At the r²SCAN+rVV10 level, MoCl5 adsorbed on a full inhibitor layer of pivalic acid (bound by tBuCOOH + OH* → C5H9O2* + H2O; 3.6 per nm²), less one molecule per cell, on a-Al2O3 with an OH site density of 7.2 sites/nm² (1.11 nm² supercell) (remark: one patch of a glass that a learned potential made; the slab has a lower form) shows a shortest adsorbate–surface Cl–H distance (Cl of the adsorbate, H of the surface) of 2.44 Å, an elevation of the precursor's Mo above the highest non-hydrogen atom of the undisturbed layer of 0.5 Å and a total Bader charge of the adsorbed molecule of -0.02 e.
According to r²SCAN+rVV10, HfCl4 adsorbed on a full inhibitor layer of butanoic acid (bound by nPrCOOH + OH* → C4H7O2* + H2O; 3.4 per nm²), less one molecule per cell, on a-SiO2 with an OH site density of 4.1 sites/nm² (1.45 nm² supercell) (remark: one patch of a glass that a learned potential made; the slab has a lower form) has a shortest adsorbate–surface Cl–H distance (Cl of the adsorbate, H of the surface) of 2.31 Å, a shortest Hf–O distance between the molecule and an inhibitor (Hf in the molecule, O in the inhibitor) of 2.20 Å, an elevation of the precursor's Hf above the highest non-hydrogen atom of the undisturbed layer of -1.6 Å and a total Bader charge of the adsorbed molecule of -0.06 e.